Task: estimate the RPBE//rev-vdW-DF2 result for ligand elimination from Ti(N(CH3)2)4* to Ti(N(CH3)2)3* + N(CH3)2* on the I-covered (5.5 per nm²) Si-terminated (111) face of C54-TiSi2 (A = 1.82 nm²) (remark: the barrier may be too high, as the path starts above the reactants' lowest state; the layer rearranges into a higher form than its reference, and a lower one may exist; the clean surface was searched harder than the layer; it binds differently on the clean surface).
Answer: difference in gas-referenced transition-state energy between the covered and clean surfaces (covered − clean) 1.18 eV

Task: estimate the optB88-vdW//rev-vdW-DF2 result for the reaction Rh(C2H4)2(acac)* → Rh(CH3C(O)CHC(CH2)O)(C2H4)2* + H* on Rh(111) precovered with 15.9 Si per nm² (1.57 nm² cell, acac: acetylacetonate) (remark: the same calculation in rev-vdW-DF2 missed its lab check on clean surfaces' barriers; it binds differently on the clean surface; the clean surface's cell may differ in width).
Answer: difference in gas-referenced transition-state energy between the covered and clean surfaces (covered − clean) 2.52 eV

Task: estimate the optB88-vdW//rev-vdW-DF2 result for the reaction Ni(CH2CHCH2)(Cp)* → Ni(Cp)* + CH2CHCH2* on Ni/Si-terminated NiSi(111) precovered with 1.9 (Cp) per nm² (A = 1.54 nm²) (remark: the same calculation in rev-vdW-DF2 missed its lab check on clean surfaces' barriers; the clean surface was searched harder than the layer; DFT didn't follow the whole path; the clean surface's cell may differ in width; it binds differently on the clean surface).
Answer: difference in gas-referenced transition-state energy between the covered and clean surfaces (covered − clean) -0.44 eV

Q: What does optB88-vdW//rev-vdW-DF2 give for the surface reaction H2(ad) → 2 H(ad) on Mo(110) with coadsorbed CH2CHCHCH2 (1.8 nm⁻²) (A = 1.12 nm²) (remark: the same calculation in rev-vdW-DF2 missed its lab check on clean surfaces' barriers; the layer has a lower arrangement that the search missed; the clean surface's value is doubtful)?
A: The difference in gas-referenced transition-state energy between the covered and clean surfaces (covered − clean) is 0.02 eV.

Q: What does r2SCAN+rVV10//rev-vdW-DF2 give for the elementary step MoBr4* → MoBr3* + Br* on the Si-terminated (110) surface of Mo3Si at a preadsorbed Si coverage of 8.9 nm⁻² (A = 1.35 nm²) (remark: the same calculation in rev-vdW-DF2 missed its lab check on clean surfaces' barriers; the saddle has no imaginary mode on a rigid slab; the clean surface was searched harder than the layer)?
A: The difference in gas-referenced transition-state energy between the covered and clean surfaces (covered − clean) is 0.58 eV.

Task: estimate the rev-vdW-DF2 result for the reaction Al(C2H5)3* → Al(C2H5)2* + C2H5* on Al-terminated γ-TiAl(110) precovered with 6.6 C2H5 per nm² (A = 1.37 nm²) (remark: this method missed its lab check on clean surfaces' barriers; the barrier may be too high, as the path starts above the reactants' lowest state; the saddle has no imaginary mode on a rigid slab; the surface itself rearranges; the layer rearranges into a higher form than its reference, and a lower one may exist; may include a further rebuilding of the surface; it binds differently on the clean surface).
Answer: difference in gas-referenced transition-state energy between the covered and clean surfaces (covered − clean) 3.54 eV

Q: What does rev-vdW-DF2 give for the reaction N2H4* → 2 NH2* on Ru(0001) precovered with 1.3 dmpd per nm² (1.59 nm² cell, dmpd: 2,4-dimethylpentadienyl) (remark: this method missed its lab check on clean surfaces' barriers; the clean surface's cell may differ in width)?
A: The difference in gas-referenced transition-state energy between the covered and clean surfaces (covered − clean) is 0.29 eV.

Q: What does rev-vdW-DF2 give for the reaction Si3H8* → SiH3SiH2* + SiH3* on Si-terminated CoSi2(111) precovered with 1.3 iPr-amd per nm² (1.49 nm² cell, iPr-amd: N,N'-diisopropylacetamidinate) (remark: this method missed its lab check on clean surfaces' barriers; a lower path, on which other bonds change too, may exist; only an estimate, as no saddle converged; the clean surface's cell may differ in width)?
A: The difference in gas-referenced transition-state energy between the covered and clean surfaces (covered − clean) is 0.04 eV.

Q: What does optB88-vdW//rev-vdW-DF2 give for the reaction Ni(CH2CHCH2)(Cp)* → Ni(CH2CHCH)(Cp)* + H* on Ni-terminated δ-Ni2Si(100) (axes b < a < c) precovered with 13.4 Si per nm² (A = 1.05 nm²) (remark: the same calculation in rev-vdW-DF2 missed its lab check on clean surfaces' barriers; the surface itself rearranges; it binds differently on the clean surface)?
A: The difference in gas-referenced transition-state energy between the covered and clean surfaces (covered − clean) is 1.94 eV.

Task: estimate the r2SCAN+rVV10//rev-vdW-DF2 result for the reaction Ir(C2H4)2(Cp)* → Ir(C2H4)(Cp)* + C2H4* on Ir(111) precovered with 5.6 CO per nm² (1.61 nm² cell) (remark: the same calculation in rev-vdW-DF2 missed its lab check on clean surfaces' barriers; DFT didn't follow the whole path; the clean surface's value is doubtful; it binds differently on the clean surface).
Answer: difference in gas-referenced transition-state energy between the covered and clean surfaces (covered − clean) 0.08 eV

Task: estimate the rev-vdW-DF2 result for the elementary step Si2H6* → SiH3SiH2* + H* on the F-precovered (5.1 per nm²) Si-terminated PtSi(011) surface, axes b < a < c (A = 1.58 nm²) (remark: this method missed its lab check on clean surfaces' barriers; it binds differently on the clean surface).
Answer: difference in gas-referenced transition-state energy between the covered and clean surfaces (covered − clean) 0.05 eV

Q: What does optB88-vdW//rev-vdW-DF2 give for the elementary step SiH3CH3* → SiH2CH3* + H* on the Si-terminated (10-12) surface of NbSi2 at a preadsorbed Si coverage of 13.7 nm⁻² (A = 1.53 nm²) (remark: the same calculation in rev-vdW-DF2 missed its lab check on clean surfaces' barriers; the layer has a lower arrangement that the search missed; it binds differently on the clean surface)?
A: The difference in gas-referenced transition-state energy between the covered and clean surfaces (covered − clean) is 0.97 eV.

Task: estimate the r2SCAN+rVV10//rev-vdW-DF2 result for the reaction IrCl(CO)3* → IrCl(CO)2* + CO* on Si-terminated IrSi(011) (axes b < a < c) precovered with 3.8 N(CH3)2 per nm² (1.57 nm² cell) (remark: the same calculation in rev-vdW-DF2 missed its lab check on clean surfaces' barriers; the saddle has no imaginary mode on a rigid slab; it binds differently on the clean surface; the top lies below the separated reactants or products).
Answer: difference in gas-referenced transition-state energy between the covered and clean surfaces (covered − clean) 0.53 eV

Task: estimate the optB88-vdW//rev-vdW-DF2 result for the reaction AlCl3* → AlCl2* + Cl* on Al/Ni-terminated NiAl(110) precovered with 3.0 Me-amd per nm² (1.64 nm² cell, Me-amd: N,N'-dimethylacetamidinate) (remark: the same calculation in rev-vdW-DF2 missed its lab check on clean surfaces' barriers; the clean surface's cell may differ in width).
Answer: difference in gas-referenced transition-state energy between the covered and clean surfaces (covered − clean) 0.61 eV

Q: What does RPBE//rev-vdW-DF2 give for the reaction RhF6* → RhF5* + F* on Si-terminated MnP-type RhSi(011) (axes b < a < c) precovered with 7.6 Cl per nm² (1.58 nm² cell) (remark: the layer rearranges into a higher form than its reference, and a lower one may exist)?
A: The difference in gas-referenced transition-state energy between the covered and clean surfaces (covered − clean) is 3.04 eV.

Q: What does optB88-vdW//rev-vdW-DF2 give for the reaction Al(CH3)2Cl* → Al(CH3)2* + Cl* on Al-terminated θ-CuAl2(001) precovered with 2.2 hfac per nm² (1.83 nm² cell, hfac: hexafluoroacetylacetonate) (remark: the same calculation in rev-vdW-DF2 missed its lab check on clean surfaces' barriers; the layer has a lower arrangement that the search missed; the surface itself rearranges; counts from the reactant's rearranged layer; the top may be too high, as its layer is in a higher form than the reactant's; the search may have missed a lower arrangement of the layer; it binds differently on the clean surface; the clean surface's cell may differ in width)?
A: The difference in gas-referenced transition-state energy between the covered and clean surfaces (covered − clean) is 0.40 eV.

Q: What does rev-vdW-DF2 give for the reaction SiH2I2* → SiHI2* + H* on Ru/Si-terminated CsCl-type RuSi(110) precovered with 5.1 I per nm² (0.97 nm² cell) (remark: this method missed its lab check on clean surfaces' barriers; it binds differently on the clean surface; the clean surface's value is doubtful)?
A: The difference in gas-referenced transition-state energy between the covered and clean surfaces (covered − clean) is 1.66 eV.

Q: What does r2SCAN+rVV10//rev-vdW-DF2 give for the reaction WOF* → WF* + O* on Si-terminated tetragonal WSi2(112) precovered with 9.6 O per nm² (1.24 nm² cell) (remark: the same calculation in rev-vdW-DF2 missed its lab check on clean surfaces' barriers; the layer has a lower arrangement that the search missed; the barrier may be too high, as the path starts above the reactants' lowest state; the saddle has no imaginary mode on a rigid slab; the surface itself rearranges; the layer rearranges into a higher form than its reference, and a lower one may exist; the search may have missed a lower arrangement of the layer; may include a further rebuilding of the surface; the barrier may be too low, as DFT didn't follow the whole path)?
A: The difference in gas-referenced transition-state energy between the covered and clean surfaces (covered − clean) is 0.80 eV.

Task: estimate the RPBE//rev-vdW-DF2 result for the reaction Ru(chd)(CO)3* → Ru(chd)(CO)2* + CO* on Al-terminated RuAl(100) precovered with 1.2 chd per nm² (1.61 nm² cell, chd: 1,3-cyclohexadiene) (remark: the saddle has no imaginary mode on a rigid slab; DFT didn't follow the whole path; it binds differently on the clean surface).
Answer: difference in gas-referenced transition-state energy between the covered and clean surfaces (covered − clean) 0.80 eV

Q: What does r2SCAN+rVV10//rev-vdW-DF2 give for the reaction Sc(Me-amd)3* → Sc(Me-amd)2* + Me-amd* on Al/Sc-terminated Al3Sc(111) precovered with 6.9 H per nm² (2.03 nm² cell, Me-amd: N,N'-dimethylacetamidinate) (remark: the same calculation in rev-vdW-DF2 missed its lab check on clean surfaces' barriers; the layer rearranges into a higher form than its reference, and a lower one may exist; the search may have missed a lower arrangement of the layer; it binds differently on the clean surface)?
A: The difference in gas-referenced transition-state energy between the covered and clean surfaces (covered − clean) is 0.85 eV.

Task: estimate the rev-vdW-DF2 result for the reaction H2* + I* → HI* + H* on Al-terminated Al3Ti(110) precovered with 6.4 I per nm² (1.4 nm² cell) (remark: this method missed its lab check on clean surfaces' barriers; the layer has a lower arrangement that the search missed; the surface itself rearranges; the clean surface was searched harder than the layer; a reactant or product has no intact minimum).
Answer: difference in gas-referenced transition-state energy between the covered and clean surfaces (covered − clean) 0.35 eV